With r²SCAN, we obtain for RbK4AuAs2 (R-3m) a calculated band gap of 1.23 eV.
Calculations on Sr5Se4Te (I4/m, No. 87) with SOGGA (remark: doubtful) yield an electron effective mass of 0.36 m_e.